* clean (100)-oriented MgO surface, Zn atom (bonded to 2 C, and to O of the surface) of intact adsorbed ZnEt2, coverage 0.71 per nm²: HSE06 ΔSCF on r2SCAN+rVV10 geometries (remark: not checked against measurements) core-level Zn 2p3/2 binding-energy shift (relative to Zn bonded to 2 C in gaseous ZnEt2) -2.22 eV
* ZnO(0001) (wurtzite, hydroxylated, 5.6 bridging OH/nm²), surface Zn atom (bonded to 3 O, and to Br of the adsorbate; 1.4 Å below the adsorbate-free surface's top heavy atom; one of 2 alike) beside reacted HBr (split into Br (on Zn) and H (on O)), coverage 0.92 per nm²: PBEsol ΔSCF on r2SCAN+rVV10 geometries (remark: its lab check passed, but had no case like this; the slab has an unscreened polarization field; the slab's own field lowers the top's lines by roughly 0.2 eV against the substrate's; other products may be lower) core-level Zn 2p3/2 binding-energy shift (relative to the substrate's own line) 0.43 eV
* clean (110)-oriented GaAs surface, Zn atom (in C2H5Zn; bonded to C, and to As of the surface) of reacted ZnEt2 (split into C2H5Zn (on As) and C2H5 (on Ga)), coverage 0.74 per nm²: r2SCAN ΔSCF on r2SCAN+rVV10 geometries (remark: not checked against measurements; other products may be lower) core-level Zn 2p3/2 binding-energy shift (relative to Zn bonded to 2 C in gaseous ZnEt2) -1.03 eV, initial-state part of the Zn 2p3/2 shift (relative to Zn bonded to 2 C in gaseous ZnEt2) 1.10 eV, final-state (screening) part of the Zn 2p3/2 shift (relative to Zn bonded to 2 C in gaseous ZnEt2) -2.13 eV
* bare Cu(111), Zn atom (bonded to 2 Cl, and to 3 Cu of the surface) of intact adsorbed ZnCl2, coverage 1.14 per nm²: PBEsol ΔSCF on r2SCAN+rVV10 geometries (remark: not checked against measurements; at best metastable, as a reacted form is lower) core-level Zn 2p3/2 binding-energy shift (relative to Zn bonded to 2 Cl in gaseous ZnCl2, after adding the adsorbate-free surface's work function) -4.17 eV
* a-InGaZnO$_4$ with OH coverage of 6.9 nm⁻², surface Zn atom (bonded to 3 O, and to O of the adsorbate; 3.4 Å below the adsorbate-free surface's top heavy atom) beside the adsorbed product of the step O-Zr(NEtMe)3* + H2O → O-Zr(NEtMe)2(OH)* + HNEtMe (earlier: Zr(NEtMe)4 binds at O-H and loses NEtMe as HNEtMe), coverage 0.86 per nm²: HSE06 ΔSCF on r2SCAN+rVV10 geometries (remark: its lab check passed, but had no case like this; one small patch, and a learned potential made the glass; the surface is metastable, as it has a lower form; the product may have lower forms) core-level Zn 2p3/2 binding-energy shift (relative to the substrate's own line) 0.03 eV
* bare zinc-blende ZnS(110), surface Zn atom (bonded to 4 S; 2.0 Å below the surface's top heavy atom; one of 6 alike): HSE06 ΔSCF on r2SCAN+rVV10 geometries (remark: its lab check passed, but had no case like this) core-level Zn 2p3/2 binding-energy shift (relative to the substrate's own line) -0.04 eV